DFT results

When CsKPb₂Br₆ (space group Amm2) is calculated with PBEsol, the hole effective mass mh* harmonically averaged over directions is 0.659 m_0, the Voigt–Reuss–Hill shear modulus is 7.06 GPa, the Young's modulus (Voigt–Reuss–Hill average) is 18.72 GPa, the highest Γ-point phonon frequency of the simulation cell is 146.3 1/cm, the mixing enthalpy with respect to Cmcm CsPbBr₃ and Cmcm KPbBr₃ is 1.037 meV per atom and the polycrystalline Poisson's ratio ν (Hill average) is 0.326.